Computed values

Formula & Symmetry & Method & net spin moment [μB/atom] \\
\hline
CdFeF$_4$ & P2/c, monoclinic & r2SCAN+U & 0.00 \\
Sr$_7$S$_2$Br$_{10}$ & Pm, monoclinic & r2SCAN & 0.00 \\